At the r2SCAN+SOC level, hP16-WB3 (space group P63/mmc, No. 194) shows a density of states within about 0.4 eV of the Fermi level of 0.084 states/eV per atom.
According to GGA-PBEsol, Ca4La2As3O2 (space group I4/mmm, No. 139) has a volume of 22 Å³ per atom.
According to r²SCAN, Y3Bi2S (space group P-3m1, No. 164) has a lattice constant a of 4.279 Å and a lattice constant c of 10.54 Å.
According to r2SCAN+D3(BJ), Te substituting for Se (next to 3 W) in TaWS2Se2 (space group R3m) (1 in 8) has a lattice constant a of 3.326 Å, a lattice constant c of 38.01 Å, a mean distance from the doped site to its 3 nearest neighbours of 2.713 Å and a change in volume per atom of 1.808 %.